DFT results

formula, system, functional, remark, result
"a 3-atom W cluster on bare TiN(111), ending in Ti", "lowest form found, unreacted with the surface", RPBE, the same calculation in r2SCAN+rVV10 missed its lab check; the slab's magnetism may be an artefact, energy per atom relative to the bulk metal 1.54 eV; binding energy per atom against free atoms (positive if bound) 6.12 eV
excess Zn atom in non-crystalline LaAlO3, "q = 0, ensemble mean over amorphous models, lowest-energy site in each", r²SCAN+rVV10 on r²SCAN geometries, not checked against measurements; a learned potential made the glass, solution energy (against bulk Zn) 1.42 eV; solution energy (against a free Zn atom) -0.26 eV